First-principles data

## Ga4SSeTe2, nanosheet, +2.4% equibiaxial in-plane strain
GGA-PBEsol results
calculated VBM–CBM gap: 1.2 eV

## Ge11Sn3 (Cm)
r2SCAN meta-GGA results
mean atomic volume: 25 Å^3/atom

## NaInI2O6 (Pc)
PBE+rVV10L results
remark: doubtful: the cell's symmetry or starting geometry may have kept it from a lower structure
effective mass of electrons: 1.11 m_0

## AlAsCd3Ni3 (Pmm2), at 7.5 GPa
DFT-LDA results
DOS within ~0.2 eV of EF: 0.348 states/eV per atom